Within HISS, V(N)-Ga(Al) in w-AlN (net magnetization 0 μB (q = +3), 1 μB (q = +2)) is found to have a ΔQ in the one-dimensional configuration coordinate diagram (+3/+2) of 2.91 amu^½ Å and a maximum displacement of any atom between the q = +3 and q = +2 geometries of 0.25 Å.
Within HSE, W on Al's site in α-Al2O3 in R-3c (net spin 2 μB at charge -1 and 1 μB at charge -2) (remark: one charge is never the lowest (negative U); a lower state was found) is found to have a ΔQ in the one-dimensional configuration coordinate diagram (-1/-2) of 5.67 amu^½ Å and a maximum displacement of any atom between the q = -1 and q = -2 geometries of 0.54 Å.
F(i)-Fe(Ga) in wurtzite GaN (total magnetic moment 3 μB for q = +1 and 4 μB for q = 0, metastable configuration at q = +1) was studied in r²SCAN (remark: the same atoms are lower as another defect; the pair isn't bound at some charges; one charge would lose its carrier to a band), where its ΔQ in the one-dimensional configuration coordinate diagram (+1/0) equals 0.72 amu^½ Å and its maximum displacement of any atom between the q = +1 and q = 0 geometries equals 0.05 Å.
The P(O) defect in β-Ga2O3 in C2/m, No. 12 (oxygen site having 3 gallium neighbours, mean distance 1.87 Å, excess of spin-up over spin-down worth 1 μB at charge +2 and 0 μB at charge +1, charge +2 relaxed to a metastable form) was studied in DD-r2SCAN (remark: one charge is never the lowest (negative U)), where its ΔQ in the one-dimensional configuration coordinate diagram (+2/+1) equals 2.60 amu^½ Å and its maximum displacement of any atom between the q = +2 and q = +1 geometries equals 0.18 Å.
Within HSE, the N(O) defect in anatase (TiO2) (total magnetic moment 2 μB for q = +3 and 1 μB for q = +2, metastable configuration at q = +2) (remark: one charge is never the lowest (negative U)) is found to have a ΔQ in the one-dimensional configuration coordinate diagram (+3/+2) of 2.45 amu^½ Å and a maximum displacement of any atom between the q = +3 and q = +2 geometries of 0.30 Å.
The N(i) defect in baddeleyite (ZrO2) (total magnetic moment 1 μB for q = +4 and 0 μB for q = +3, metastable configuration at q = +3) was studied in HSE (remark: one charge is never the lowest (negative U)), where its ΔQ in the one-dimensional configuration coordinate diagram (+4/+3) equals 2.19 amu^½ Å and its maximum displacement of any atom between the q = +4 and q = +3 geometries equals 0.26 Å.
Within HSE, a V_O defect in the vicinity of the interface between a-Al2O3 and the (11-20) surface of ZnO (distance to interface 1 = 5.3 Å, in a-Al2O3, Al coordination number 3) (remark: one site in one model; one charge is only metastable; includes a wider rearrangement of the stack; not converged with the cell's size; a lower structure may be missing; this method missed its lab check; includes rebonding) is found to have a ΔQ = (Σ m_i ΔR_i²)^½ between charge states +2 and 0 of 17.5 amu^½ Å.
Within HSE, interstitial O near the interface of SiO2 on 4H-SiC(1-100) (5.5 Å into the 4H-SiC from interface 2, bonded to 1 C + 1 Si at charge 0, bonded to 4 Si at charge -2) (remark: one site in one model; a metastable level; its depth differs with its charge; this method missed its lab check; includes rebonding) is found to have a ΔQ = (Σ m_i ΔR_i²)^½ between charge states -1 and -2 of 10.1 amu^½ Å.
Within DD-r2SCAN, Ag on In's site in bixbyite In2O3 in Ia-3 (on the In site with 6 O neighbours at a mean 2.19 Å, net spin 1 μB at charge +1 and 0 μB at charge 0, in a metastable form at charge +1) is found to have a ΔQ in the one-dimensional configuration coordinate diagram (+1/0) of 2.03 amu^½ Å and a maximum displacement of any atom between the q = +1 and q = 0 geometries of 0.20 Å.
Within HSE, B on Si's site next to P on Si's site in alpha-quartz SiO2 in P3221 (net spin 1 μB at charge +1 and 0 μB at charge 0, in a metastable form at charge 0) is found to have a ΔQ in the one-dimensional configuration coordinate diagram (+1/0) of 2.70 amu^½ Å and a maximum displacement of any atom between the q = +1 and q = 0 geometries of 0.34 Å.
The Ir(Ti) defect in tetragonal SrTiO3 (net magnetization 2 μB (q = +1), 1 μB (q = 0)) was studied in r²SCAN (remark: depends on the cell's size; may include a distortion of the host itself), where its ΔQ in the one-dimensional configuration coordinate diagram (+1/0) equals 1.44 amu^½ Å and its maximum displacement of any atom between the q = +1 and q = 0 geometries equals 0.07 Å.
V(Ga)-Si(As) in cubic GaAs (net magnetization 1 μB (q = -1), 0 μB (q = -2)) was studied in r²SCAN (remark: one charge is never the lowest (negative U); depends on the cell's size), where its ΔQ in the one-dimensional configuration coordinate diagram (-1/-2) equals 1.69 amu^½ Å and its maximum displacement of any atom between the q = -1 and q = -2 geometries equals 0.07 Å.
Within r²SCAN, the Te(i) defect in zinc-blende CdTe (net magnetization 0 μB (q = +2), 1 μB (q = +1)) (remark: the same atoms are lower as another defect; one charge would lose its carrier to a band) is found to have a ΔQ in the one-dimensional configuration coordinate diagram (+2/+1) of 18.78 amu^½ Å and a maximum displacement of any atom between the q = +2 and q = +1 geometries of 1.32 Å.
Li(i)-Ti(Hf) in monoclinic HfO2 in P2_1/c, No. 14 (net magnetization 1 μB (q = +2), 0 μB (q = +1)) was studied in HSE (remark: the same atoms are lower as another defect), where its ΔQ in the one-dimensional configuration coordinate diagram (+2/+1) equals 3.00 amu^½ Å and its maximum displacement of any atom between the q = +2 and q = +1 geometries equals 0.19 Å.
Within r²SCAN, H(i)-Si(Zn) in B4 ZnO (net magnetization 1 μB (q = +2), 0 μB (q = +1)) (remark: one charge is never the lowest (negative U); the pair isn't bound at some charges) is found to have a ΔQ in the one-dimensional configuration coordinate diagram (+2/+1) of 2.73 amu^½ Å and a maximum displacement of any atom between the q = +2 and q = +1 geometries of 0.49 Å.
V(Si)-Sb(Si) in zinc-blende Si0.5Ge0.5 (alloy with ordered site occupancy, spin-only moment 2 μ_B at charge state -1, 1 μ_B at charge state -2) was studied in HISS (remark: the same atoms are lower as another defect; the spin is unsure; it has rearranged away from the named sites), where its ΔQ in the one-dimensional configuration coordinate diagram (-1/-2) equals 14.42 amu^½ Å and its maximum displacement of any atom between the q = -1 and q = -2 geometries equals 1.58 Å.